{"formula": "Si(100)-(2×1) with one NH₂ and one H per dimer, all NH₂ on the same side of the dimer row", "case": "reaction N-H* + Hf(NEtMe)4 → N-Hf(NEtMe)3* + HNEtMe (first ligand exchange), 1.18 nm² cell", "xc": "ωB97M-V//r²SCAN+rVV10", "remark": "not checked against measurements", "adsorption energy before reaction (negative if bound) [eV]": -1.07, "reaction energy (from the separated reactants to the separated products) [eV]": -0.75, "reaction energy (from the separated reactants to the separated products, at the best site found) [eV]": -1.00, "reaction energy (from the separated reactants to the adsorbed products, before desorption) [eV]": -1.29, "desorption energy of the gaseous product [eV]": 0.54}
{"formula": "(101)-oriented α-cristobalite SiO₂ with 4.9 single surface silanol groups per square nanometer", "case": "etch step (*NH)SiF3 + H2O(g) → *NH2 + SiF3(OH)(g) (H2O breaking the last Si-N back bond), 1.63 nm² cell", "xc": "HSE06-D3(BJ)//r²SCAN+rVV10 with a CCSD(T) cluster correction", "remark": "not checked against measurements", "adsorption energy before reaction (negative if bound) [eV]": -0.77, "reaction energy (from the separated reactants to the separated products) [eV]": -0.09, "reaction energy (from the separated reactants to the adsorbed products, before desorption) [eV]": -1.03}
{"formula": "Si₀.₅Ge₀.₅(100) (2×1) reconstruction with one Cl on each atom of the dimers", "case": "etch step (*Ge)(*Si)SiCl2 + HCl(g) → (*Ge)SiCl3 + *SiH (HCl breaking the Si-Si back bond; once the site has reacted with 1 Cl2), 1.22 nm² cell", "xc": "HSE06-D3(BJ)//r²SCAN+rVV10", "remark": "not checked against measurements; includes the strain of a crowded layer; one random arrangement of the alloy", "adsorption energy before reaction (negative if bound) [eV]": -0.18, "reaction energy (from the separated reactants to the product) [eV]": -1.05}
{"formula": "non-crystalline Si₃N₄ with surface concentrations [NH₂] = 4.3 nm⁻² and [NH] = 4.3 nm⁻²", "case": "etch step (*N)2(*NH)Si(NH2) + H2O(g) → (*N)(*NH)Si(NH2)(OH) + *NH (H2O breaking the Si-N back bond (to *N)), at the Si that starts bonded to N at 1.71, N at 1.71, N at 1.81 and N at 1.85 Å, whose 1.85 Å bond breaks, 1.16 nm² cell", "xc": "RPBE//r²SCAN+rVV10", "remark": "not checked against measurements; one patch of a glass that a learned potential made; one site of one small amorphous model; the surface is metastable, as it has a lower form", "adsorption energy before reaction (negative if bound) [eV]": -0.19}